First-principles data

| formula | space group | method | result | experimental value |
|---|---|---|---|---|
| Be(N3)Cl | No. 12 | r2SCAN meta-GGA | electronic permittivity 2.81 | - |
| molybdenum oxide (MoO3) | No. 157 | r2SCAN meta-GGA | electronic permittivity 4.76; lowest optical vibration at Γ 121 cm⁻¹; highest vibration at Γ, with the longitudinal shift 997 cm⁻¹; mean frequency of the polar vibrations 299 cm⁻¹ | MoO3 (Pnma): electronic permittivity 5.7 |
| Cs6HTe2F | No. 225 | r2SCAN meta-GGA | electronic permittivity 3.82 | - |
| potassium mercury oxide (K2HgO2) | No. 139 | r2SCAN meta-GGA | electronic permittivity 3.02 | - |